Computed values

Formula	Space group	Case	Method	Remark	Result
isolated neutral C–Na diatomic system	-	lowest electronic state found, positive if the Na end is positive	scalar-relativistic r2SCAN	-	dipole moment (0.7 Å apart) -0.54 D; dipole moment (0.8 Å apart) 6.21 D; dipole moment (0.9 Å apart) 6.27 D; dipole moment (1 Å apart) 6.22 D; dipole moment (1.1 Å apart) 6.11 D; dipole moment (1.2 Å apart) 5.95 D
CF3 on hydroxylated monoclinic ZrO2(-111) with 4.5 bridging OH per nm²	-	coverage 0.75 per nm², intact	r2SCAN+rVV10	the gap nearly closes, so it's sensitive to the cell and method; a bond of the surface opens	net Bader charge on the adsorbate 0.50 e; vacuum level shift on adsorption 0.47 eV; magnitude of the adsorbate's Hirshfeld spin moment 0.00 μB
IrSi	Pnma, no. 62	free-standing 0.42 nm thick (101) film, 6 atomic layers, both faces Ir-terminated and cut 0.21 Å above the next Si layer	DFT-r2SCAN	this method missed its lab check on elements' work functions; partly reconstructed from the ideal cut	work function 5.10 eV
Cl atom at the [1-210]-axis symmetric tilt grain boundary on the (10-13) plane of hcp Ru	-	substituting for Ru 1.6 Å from the boundary plane, one solute atom per 0.67 nm²	DFT-r2SCAN	this method missed its lab check	segregation energy from a substitutional site in bulk Ru (negative if bound) -0.52 eV
Ta(110) (clean surface)	-	ordered monolayer of the thiol C6H6S (R-SH → RS* + ½ H2, R = phenyl), 5.21 molecules per nm², 2 per cell	BEEF-vdW on rev-vdW-DF2 geometries	not checked against measurements	reaction energy per molecule (from the uncoated surface and the gas, negative if favourable) -2.38 eV; work function of the uncoated surface 5.01 eV
initially bare MgO(100), after adsorbing 2.8 HF per nm²	-	removal of one surface atom as H2O(g), 1.41 nm² cell	rev-vdW-DF2//r2SCAN+rVV10	not checked against measurements; a rebuilt layer, which a real surface needn't reach; an upper bound	removal energy (at the easiest site found, with any ligands taken from the surface) 1.84 eV
elementary step HCO* → CH* + O* at the Al/Co-terminated (110) surface of CoAl	-	-	rev-vdW-DF2	-	C-O distance in the transition state (breaking bond) 1.72 Å; magnitude of the transition state's imaginary frequency (rigid slab) 459 cm-1; net Bader charge on the adsorbate in the transition state -1.61 e; zero-point correction to the forward barrier -0.05 eV
gas-phase reaction PCl2(hmds) → PCl2 + hmds	-	hmds: bis(trimethylsilyl)amido	PBE0-D3(BJ)	-	P-N distance to the leaving ligand in the reactant 1.660 Å; total Wiberg-Mayer bond order to the leaving ligand 1.05; relaxed force constant of the bond that breaks 431 N/m; Bader charge on the leaving ligand in the reactant -0.63 e; electronic dissociation energy to unrelaxed fragments 382 kJ/mol
monoclinic HfO2	P21/c	Rh on Hf's site, net spin 1 μB at charge 0 and 0 μB at charge -1	DD-r2SCAN	the host also self-traps holes; such values missed their lab check	emission width at 0 K (hole capture at charge -1) 0.50 eV
a regular Si-Si bond near the interface of Si4O5N2 on Si(001)	-	0.1 Å into the amorphous Si4O5N2 from interface 2, total charge 0, reaction: Si-Si + HF → Si-F + H-Si	RPBE	one path at one site in one model; not checked against measurements	energy of the transition state relative to the neutral site alone and HF in the gas 2.01 eV; energy of the final state relative to the neutral site alone and HF in the gas 1.26 eV
amorphous In-Ga-Zn-O (In:Ga:Zn = 2:1:1)	-	O atom (bonded to 3 In and 1 Zn; 3.83 Å from the defect) at interstitial H (charge +1; as a hydroxyl; nearest metals Ga at 2.4 Å, In at 2.5 Å, Zn at 2.6 Å, In at 2.6 Å and Zn at 3.0 Å)	DFT-r2SCAN	such values missed their lab check; a learned potential made the glass	quadrupole coupling C_Q of ¹⁷O -2.30 MHz; field-gradient asymmetry η 0.28
amorphous In-Ga-Zn oxide (In:Ga:Zn = 1:2:1)	-	O atom (bonded to 1 In and 2 Ga; to 2 In and 1 Ga without the defect; 1.48 Å from the defect) at an O vacancy (charge +2; the missing O was bonded to 1 In and 2 Ga; nearest metals Ga at 2.0 Å, In at 2.4 Å, Ga at 2.6 Å, Zn at 2.6 Å and In at 3.2 Å)	HSE06 on r2SCAN geometries	such values missed their lab check; a learned potential made the glass; includes a lasting rearrangement of the glass	quadrupole coupling C_Q of ¹⁷O 5.58 MHz
GeS2 glass	-	reaction Ge-S + HF → Ge-F + H-S of one molecule with one Ge-S bond, at one 2.25 Å bond picked for a low transition state, with the attacked Ge bonded to 4 S, and the leaving S to 2 Ge at an angle of 104° to the bond	PBE0-D3(BJ) on r2SCAN+rVV10 geometries	the same calculation in r2SCAN+rVV10 missed its lab check on reaction energies; a learned potential made the glass; other bonds change too; includes a lasting rearrangement of the glass	reaction energy (from the free gas and the empty glass, negative if favourable) -0.45 eV
C dangling bond back-bonded to three Si atoms near the interface of SiO2 on the polar faces of 4H-SiC (model 3)	-	0.9 Å into the 4H-SiC from interface 2, the C face, (000-1), of 4H-SiC against SiO2	HISS	one site in one model; shallow levels aren't counted	stable charge with the Fermi level at the VBM of 4H-SiC 0.00 e; stable charge with the Fermi level at the CBM of 4H-SiC -1 e
a-Si3N4 with an areal density of 4.3 per nm² for NH2 and 4.3 per nm² for NH	-	reaction N-H* + SiPh(OMe)3 → N-SiPh(OMe)2* + MeOH (SiPh(OMe)3 = trimethoxy(phenyl)silane), 1.16 nm² cell	HSE06-D3(BJ)//r2SCAN+rVV10	r2SCAN+rVV10 missed its lab check on barriers; its edge-sharing tetrahedra may be unusually reactive; one patch of a glass that a learned potential made; the adsorbed and transition states count from slightly different forms of the surface; the slab has a lower form	activation barrier (from the adsorbed state) 1.33 eV
bare amorphous InGaZnO4 substrate	-	O atom (bonded to H and C, and to Zn of the surface; donating an H bond to O) of intact adsorbed EtOH, coverage 0.86 per nm²	r2SCAN ΔSCF on r2SCAN+rVV10 geometries	not checked against measurements; one small patch, and a learned potential made the glass	core-level O 1s binding-energy shift (relative to O bonded to H and C in gaseous EtOH) 0.14 eV; initial-state part of the O 1s shift (relative to O bonded to H and C in gaseous EtOH) 2.23 eV; final-state (screening) part of the O 1s shift (relative to O bonded to H and C in gaseous EtOH) -2.09 eV